| Crystal | Space group | Case | Method | Result |
|---|---|---|---|---|
| NaGe5 | P-42_1m | +1% [110] uniaxial strain | r2SCAN meta-GGA | density of states within about 0.4 eV of the Fermi level 0.182 states/eV per atom; uniaxial stress, positive in tension 1.357 GPa |
| Mn3InC | Pm-3m | ferromagnetic (111) planes stacked antiferromagnetically | DFT (PBEsol) | density of states within about 0.4 eV of the Fermi level 0.897 states/eV per atom; largest spin moment on one atom 1.624 μB; energy relative to the ferromagnetic start 12.40 meV per Mn atom |
| Mo3ReS8 | P-6m2 | - | LDA (VWN) | density of states within about 0.4 eV of the Fermi level 0.254 states/eV per atom |
| Au2Co7Sn3 | P3m1 | - | DFT (PBEsol) | density of states within about 0.4 eV of the Fermi level 1.123 states/eV per atom; spin polarisation near the Fermi level -59.59 %; largest spin moment on one atom 1.605 μB |